r2SCAN gives a Zn atom (bonded to 3 O; to 4 O without the defect; 3.80 Å from the defect) at an O vacancy holding two H (charge 0; as two H on metals; the missing O was bonded to 1 In, 1 Ga and 1 Zn; nearest metals Ga at 1.9 Å, Zn at 2.3 Å, In at 2.5 Å, Ga at 2.8 Å and Ga at 3.1 Å) in amorphous InGaZnO4 (remark: such values missed their lab check; a learned potential made the glass; includes a lasting rearrangement of the glass) a ⁶⁷Zn quadrupolar coupling constant C_Q of 55.6 MHz and a quadrupolar asymmetry parameter η$_{Q}$ of 0.43.